DFT results

low-density non-crystalline InGaZnO4 (mass density 5.24 g/cm³), O atom (bonded to 1 In, 1 Ga and 2 Zn; 2.67 Å from the defect) at interstitial H (charge -1; as H on metal; nearest metals Ga at 1.6 Å, In at 2.7 Å, Ga at 2.7 Å, Ga at 2.9 Å and Zn at 2.9 Å) by LAK on r²SCAN geometries (remark: such values missed their lab check; a learned potential made the glass; usually not the lowest form at this charge) → ¹⁷O quadrupole coupling C_Q (eQV_zz/h) -1.51 MHz